Calculated properties

| Crystal | Symmetry | Theory | Result |
|---|---|---|---|
| hexagonal Ca$_{2}$CuZn$_{2}$As$_{3}$ | No. 194 | DFT-r2SCAN | Ca phonon band center 168 cm⁻¹; Cu phonon band center 142 cm⁻¹; Zn phonon band center 132 cm⁻¹; As phonon band center 158 cm⁻¹ |
| half-Heusler ErPdSb | - | DFT-r2SCAN | Er phonon band center 110 cm⁻¹; Pd phonon band center 122 cm⁻¹; Sb phonon band center 131 cm⁻¹ |
| AgMnCr4Se8 | F-43m | DFT-r2SCAN | Ag phonon band center 99 cm⁻¹; Mn phonon band center 169 cm⁻¹; Cr phonon band center 207 cm⁻¹; Se phonon band center 152 cm⁻¹ |
| tetragonal PbZrO$_{4}$ | No. 109 | DFT-r2SCAN | Pb phonon band center 135 cm⁻¹; Zr phonon band center 200 cm⁻¹; O phonon band center 395 cm⁻¹ |
| monoclinic Ag$_{4}$HgGe$_{2}$S$_{7}$ | No. 9 | DFT-r2SCAN | Ag phonon band center 66 cm⁻¹; Hg phonon band center 52 cm⁻¹; Ge phonon band center 200 cm⁻¹; S phonon band center 247 cm⁻¹ |
| Ta4CoP | P4/mcc | DFT-r2SCAN | Ta phonon band center 131 cm⁻¹; Co phonon band center 248 cm⁻¹; P phonon band center 317 cm⁻¹ |
| trigonal Bi$_{4}$SnTe$_{7}$ | No. 164 | r2SCAN+rVV10 | Bi phonon band center 68 cm⁻¹; Sn phonon band center 78 cm⁻¹; Te phonon band center 91 cm⁻¹ |
| tetragonal Cs$_{4}$Pa$_{3}$O$_{10}$ | No. 139 | DFT-r2SCAN | average phonon frequency ⟨ω⟩ 219 cm⁻¹; T$_{D}$ derived from the average phonon frequency 419 K; widest phononic band gap 0 cm⁻¹; zero-point vibrational energy 40.7 meV atom⁻¹; specific heat capacity at constant volume c$_{V}$ (T = 298 K) 0.273 J g⁻¹ K⁻¹ |
| cubic Ag$_{3}$Mg$_{4}$F$_{12}$ | No. 204 | DFT-r2SCAN | Ag phonon band center 103 cm⁻¹; Mg phonon band center 336 cm⁻¹; F phonon band center 270 cm⁻¹ |
| C12H26Cl2N2O2 | P-1 | r2SCAN+rVV10 | C phonon band center 843 cm⁻¹; H phonon band center 1712 cm⁻¹; O phonon band center 459 cm⁻¹; N phonon band center 804 cm⁻¹; Cl phonon band center 127 cm⁻¹ |
| monoclinic La$_{3}$SbO$_{3}$ | No. 12 | DFT-r2SCAN | La phonon band center 124 cm⁻¹; Sb phonon band center 99 cm⁻¹; O phonon band center 319 cm⁻¹ |
| cubic stannous tungstate | - | DFT-r2SCAN | Sn phonon band center 119 cm⁻¹; W phonon band center 195 cm⁻¹; O phonon band center 423 cm⁻¹ |
| Heusler Ni$_{2}$NbGa | No. 225 | DFT-r2SCAN | Ni phonon band center 125 cm⁻¹; Nb phonon band center 176 cm⁻¹; Ga phonon band center 171 cm⁻¹ |
| cubic Ba$_{2}$IrTaO$_{6}$ | No. 225 | DFT-r2SCAN | Ba phonon band center 115 cm⁻¹; Ir phonon band center 186 cm⁻¹; Ta phonon band center 186 cm⁻¹; O phonon band center 428 cm⁻¹ |
| monoclinic Ba$_{2}$Hf$_{3}$S$_{8}$ | No. 12 | r2SCAN+rVV10 | Ba phonon band center 90 cm⁻¹; Hf phonon band center 110 cm⁻¹; S phonon band center 238 cm⁻¹ |
| tetragonal PdAlCr$_{4}$S$_{8}$ | No. 119 | DFT-r2SCAN | Pd phonon band center 117 cm⁻¹; Al phonon band center 305 cm⁻¹; Cr phonon band center 227 cm⁻¹; S phonon band center 279 cm⁻¹ |
| Ta2Ru3Sn2 | R3m | DFT-r2SCAN | Ta phonon band center 134 cm⁻¹; Ru phonon band center 194 cm⁻¹; Sn phonon band center 163 cm⁻¹ |
| SrPdCd2 | Cmcm | DFT-r2SCAN | Sr phonon band center 102 cm⁻¹; Pd phonon band center 101 cm⁻¹; Cd phonon band center 89 cm⁻¹ |
| tetragonal MgSn$_{3}$Te$_{4}$ | No. 123 | r2SCAN+rVV10 | Mg phonon band center 132 cm⁻¹; Sn phonon band center 76 cm⁻¹; Te phonon band center 84 cm⁻¹ |
| triclinic K$_{6}$Pb$_{2}$O$_{5}$ | No. 2 | DFT-r2SCAN | K phonon band center 130 cm⁻¹; Pb phonon band center 92 cm⁻¹; O phonon band center 310 cm⁻¹ |
| rhombohedral CsBi(SeO$_{4}$)$_{2}$ | No. 148 | DFT-r2SCAN | Cs phonon band center 52 cm⁻¹; Bi phonon band center 88 cm⁻¹; Se phonon band center 325 cm⁻¹; O phonon band center 411 cm⁻¹ |
| monoclinic LaAgSe$_{2}$ | No. 14 | r2SCAN+rVV10 | Ag phonon band center 88 cm⁻¹; La phonon band center 100 cm⁻¹; Se phonon band center 135 cm⁻¹ |
| LaCu3Fe4O12 | Im-3 | r2SCAN+U | La phonon band center 144 cm⁻¹; Cu phonon band center 268 cm⁻¹; Fe phonon band center 244 cm⁻¹; O phonon band center 439 cm⁻¹ |
| monoclinic CrTeSe$_{4}$ | No. 12 | r2SCAN+rVV10 | average phonon frequency ⟨ω⟩ 149 cm⁻¹; T$_{D}$ derived from the average phonon frequency 286 K; widest phononic band gap 0 cm⁻¹; zero-point vibrational energy 27.7 meV atom⁻¹; specific heat capacity at constant volume c$_{V}$ (T = 298 K) 0.288 J g⁻¹ K⁻¹ |
| La2CoGeO6 | P21/c | r2SCAN+U | La phonon band center 131 cm⁻¹; Co phonon band center 219 cm⁻¹; Ge phonon band center 281 cm⁻¹; O phonon band center 402 cm⁻¹ |
| monoclinic TmP$_{5}$ (thulium pentaphosphide) | No. 11 | DFT-r2SCAN | Tm phonon band center 102 cm⁻¹; P phonon band center 306 cm⁻¹ |
| CrSbS4 | C2/m | r2SCAN+rVV10 | Cr phonon band center 236 cm⁻¹; Sb phonon band center 151 cm⁻¹; S phonon band center 256 cm⁻¹ |
| tetragonal Ba$_{2}$MnO$_{3}$F | No. 129 | r2SCAN+U | Ba phonon band center 110 cm⁻¹; Mn phonon band center 262 cm⁻¹; O phonon band center 322 cm⁻¹; F phonon band center 174 cm⁻¹ |
| RhGeTe3 | R-3 | r2SCAN+rVV10 | Rh phonon band center 169 cm⁻¹; Ge phonon band center 187 cm⁻¹; Te phonon band center 119 cm⁻¹ |
| TaRuP | Pnma | DFT-r2SCAN | average phonon frequency ⟨ω⟩ 225 cm⁻¹; T$_{D}$ derived from the average phonon frequency 432 K; widest phononic band gap 64 cm⁻¹; zero-point vibrational energy 41.9 meV atom⁻¹; specific heat capacity at constant volume c$_{V}$ (T = 298 K) 0.213 J g⁻¹ K⁻¹ |
| tetragonal ZnNi$_{2}$O$_{4}$ | No. 88 | r2SCAN+U | average phonon frequency ⟨ω⟩ 383 cm⁻¹; T$_{D}$ derived from the average phonon frequency 735 K; widest phononic band gap 0 cm⁻¹; zero-point vibrational energy 71.3 meV atom⁻¹; specific heat capacity at constant volume c$_{V}$ (T = 298 K) 0.526 J g⁻¹ K⁻¹ |
| tetragonal Hg$_{3}$BeSe$_{4}$ | No. 121 | r2SCAN+rVV10 | Hg phonon band center 59 cm⁻¹; Be phonon band center 431 cm⁻¹; Se phonon band center 152 cm⁻¹ |